{"compound": "amorphous InGaZnO4", "system": "Ga atom (bonded to 5 O; 2.99 Å from the defect) at an O vacancy (charge 0; the missing O was bonded to 2 Ga and 1 Zn; nearest metals Ga at 1.1 Å, Zn at 2.1 Å, Ga at 2.8 Å, Ga at 3.0 Å and Ga at 3.2 Å)", "method": "LAK on r2SCAN geometries", "remark": "such values missed their lab check; a learned potential made the glass", "⁷¹Ga QCC (C_Q) [MHz]": -15.8}
{"compound": "alpha-quartz silicon(IV) oxide", "space_group": "P3221, #154", "system": "H in an interstitial position, spin state with total moment 0 μB for defect charge +1 and 1 μB for defect charge 0", "method": "r2SCAN", "remark": "a lower electronic state was found; one charge is never the lowest (negative U); such values missed their lab check", "energy released on relaxing charge state +1 from the equilibrium geometry of charge state 0 to its own [eV]": 4.87}